Simulation summary

MgCdZn2Se4 (space group Cm) by PBEsol (remark: doubtful) → mean electronic relative permittivity 6.672, long-wavelength refractive index (mean over directions) 2.583